DFT results

r2SCAN meta-GGA predicts that Si substituting for Sb in Ti2FePtSb2 (space group Fdd2) (1 in 8) has a substitution energy of 0.1 eV.
PET-OMat-S (machine-learned potential) gives a Ti substitutional on In (Ti_In) in tetragonal silver indium sulfide (1 in 10) a substitution energy of -1.4 eV.
HSE06 hybrid DFT predicts that Cu substituting for Zn in PbSn2ZnS4 (space group P1) (1 in 4) (remark: doubtful: it includes the strain energy of another functional's geometry) has a substitution energy of 1.8 eV.
HSE06 hybrid DFT gives a Ba substitutional on Sr (Ba_Sr) (15-fold site) in Sr3Ir2Ga4 (space group C2/m) (1 in 12) a substitution energy of 0.3 eV.
r²SCAN+D4 predicts that a Sb substitutional on Te (Sb_Te) (site 1 of 2) in ordered Cd0.25Zn0.75S0.5Te0.5 (space group P3m1) (1 in 8) has a substitution energy of 1.5 eV.
r²SCAN+rVV10 gives V substituting for Al (next to 6 Al and 6 Co) in Co2Al5 (space group P63/mmc) (1 in 20) a substitution energy of 0.7 eV.
DFT (PBEsol) predicts that As substituting for Sn in Cu4ZnSn (space group F-43m) (1 in 4) (remark: doubtful) has a substitution energy of 0.6 eV.
r2SCAN meta-GGA gives a Te substitutional on S (Te_S) (next to 2 Hg, 1 Mg and 1 Zn) in ordered Mg0.4Hg0.4Zn0.2S (space group Cm) (1 in 15) a substitution energy of 0.8 eV.
HSE06 hybrid DFT predicts that a Mn substitutional on Ru (Mn_Ru) in Ta2CrRu (space group Fm-3m) (1 in 8) has a substitution energy of 2.1 eV.
r2SCAN meta-GGA gives a Sn substitutional on Ge (Sn_Ge) (next to 2 Ge, 2 Ni and 4 Pd) in Pd3NiGe4 (space group Pm) (1 in 16) a substitution energy of 0.1 eV.
r²SCAN+D3(BJ) gives a P substitutional on S (P_S) (site 3 of 3) in ZrSn2S3Se3 (space group P3m1) (1 in 12) a substitution energy of 2.2 eV.
r2SCAN meta-GGA predicts that a W substitutional on Ta (W_Ta) in monoclinic lanthanum tantalate (1 in 4) (remark: doubtful) has a substitution energy of 3.8 eV.
PET-OMat-S+D3(BJ) (machine-learned potential) gives Se substituting for Br in Cs4Cl3Br (space group Pm-3m) (1 in 4) a substitution energy of 2.9 eV.
HSE06 hybrid DFT gives a Ga substitutional on Cd (Ga_Cd) (site 2 of 2) in ordered Cd0.75Zn0.25S (space group P-4m2) (1 in 12) (remark: doubtful: it includes the strain energy of another functional's geometry) a substitution energy of 1.1 eV.
SG4 gives a Ge substitutional on Zn (Ge_Zn) in copper zinc silicon selenide (space group Pmn21) (1 in 4) a substitution energy of 1.5 eV.
SevenNet-l3i5+D3(BJ) (machine-learned potential) gives a Cl substitutional on S (Cl_S) (site 1 of 2) in chromium disulfide (space group R3m) (1 in 32) (remark: doubtful: it relaxed to a cell whose proportions differ from the given one's by over 8%) a substitution energy of -0.4 eV.
PET-MAD-S 1.6+D3(BJ) (machine-learned potential) predicts that a Cl substitutional on S (Cl_S) (site 1 of 5) in Zr2Sn3S5Se5 (space group P1) (1 in 10) has a substitution energy of -1.0 eV.
DFT (PBEsol) gives Ga substituting for Sn in MgAg2SnSe4 (space group I-4) (1 in 4) a substitution energy of 0.0 eV.
N12 gives P substituting for Se in Y4AsSe3 (space group Pm-3m) (1 in 12) (remark: doubtful: it includes the strain energy of another functional's geometry) a substitution energy of -0.3 eV.
GAM gives a W substitutional on Ga (W_Ga) in cubic gallium nitride (1 in 16) a substitution energy of 4.8 eV.
r²SCAN+SOC gives a Ga substitutional on Zn (Ga_Zn) (site 1 of 3) in Hf6CuZn5 (space group C2/m) (1 in 10) (remark: doubtful: it includes the strain energy of another functional's geometry) a substitution energy of -0.6 eV.
DFT (PBEsol) predicts that an Au substitutional on Pt (Au_Pt) (site 1 of 4) in CoPt4Ni3Si8 (space group Pm) (1 in 8) has a substitution energy of 1.8 eV.
SevenNet-l3i5 (machine-learned potential) predicts that Zr substituting for Sc in ScPdIn5 (space group P4/mmm) (1 in 4) has a substitution energy of 0.3 eV.
DFT-LDA predicts that Ag substituting for Au (14-fold site) in Au8Cu4Bi (space group C2/m) (1 in 16) (remark: doubtful: it includes the strain energy of another functional's geometry) has a substitution energy of 0.1 eV.